Simulation summary

WC run on rutile-type O2Ta (remark: doubtful: it includes the strain energy of another functional's geometry) finished: ΔEf = -2.64 eV atom⁻¹